* CoPtSi4 [P4/mmm]: LDA formation energy per atom -0.56 eV atom⁻¹
* tetragonal ordered Ba₀.₅Sr₀.₅La₂CdO₅ [I422, No. 97]: r2SCAN+D3(BJ)-ATM (remark: without LO-TO splitting) ω_max(Γ) 637 cm^-1
* hexagonal Au₃Zn [P6̄m2, No. 187]: PBEsol lowest q = 0 optical phonon frequency ν_opt (minus sign if imaginary) 41.57 cm^-1, phonon resistivity ρ_ph perpendicular to c at T = 300 K 7.543 uOhm cm, ρ_ph(300 K) along c 7.557 uOhm cm, λ 0.387, electron MFP at 300 K 14.28 nm
* orthorhombic Ti₂Si₃C₅ [Imm2, No. 44]: PET-OMat-S (machine-learned potential) cell volume per atom 11.6 Å³/atom
* orthorhombic CaMn₂NAs [Cmcm, No. 63]: optB88-vdW largest local magnetic moment (spin contribution) 1.969 μB
* orthorhombic Y₂MnRe₃Al₄C₂ [Fmmm, No. 69], using the Y₂MnFe₃Al₄C₂ cell parameters: PBEsol+DMFT long-time d-shell moment in the paramagnet (maximum over sites) 0.902 μB, maximum equal-time d-shell moment 2.016 μB, m*/m_band 1.545
* rhombohedral Cs₂AuCl [R3̄m, No. 166]: SevenNet-0 (machine-learned potential) (remark: without LO-TO splitting) ω_max(Γ) 74 cm^-1
* tetragonal Zr₇Au [P4/mmm, No. 123]: PBEsol cell volume per atom 21.0 Å³/atom
* trigonal GaAl₂PN₂ [P3m1, No. 156]: PET-OMAD-S (machine-learned potential) lowest q = 0 optical phonon frequency ν_opt (minus sign if imaginary) 102.0 cm^-1
* L12 PtPd3 [Pm-3m], -1% biaxial strain in the (001) plane: EAM (force field) strain energy 1.826 meV/atom, half-trace of the in-plane stress tensor (compression negative) -2.030 GPa
* cubic Cu₂In [Fd3̄m, No. 227]: WC lowest q = 0 optical phonon frequency ν_opt (minus sign if imaginary) 54.20 cm^-1
* monoclinic LaAuSe₂ [C2/m, No. 12], (001)-plane biaxial strain: -2%: optB86b-vdW cell volume per atom 28.5 Å³/atom
* tetragonal RhCoP [P4/nmm, No. 129]: HSE06 formation energy per atom -0.58 eV atom⁻¹
* In6N4PAs [P3m1]: PET-OMAD-S (machine-learned potential) (remark: without LO-TO splitting) ω_max(Γ) 533 cm^-1
* fluorite-type CoSi₂ [Fm3̄m, No. 225]: HSE06 lowest q = 0 optical phonon frequency ν_opt (minus sign if imaginary) 339.3 cm^-1
* tetragonal ordered Ge₀.₂Si₀.₈ [I4̄m2, No. 119], under 1.5 GPa: DD-PBE0 calculated smallest valence-to-conduction band gap at the same k-point 0.888 eV